Simulation summary

* K3AlP2 in Ibam, +2.4% biaxial strain in the (001) plane, other dimensions held: PBEsol lowest optical phonon at the zone centre (negative if imaginary) 59.30 cm⁻¹
* CdAlBiS in R3m: r²SCAN (remark: without LO-TO splitting) highest zone-center phonon frequency 407 cm⁻¹
* Ge$_{3}$P$_{2}$As in C2/m: PET-OMAD-S (machine-learned potential) (remark: without LO-TO splitting) highest zone-center phonon frequency 360 cm⁻¹
* Cu$_{2}$AlBSe$_{4}$ in I$\bar{4}$: HSE12s calculated band gap 2.79 eV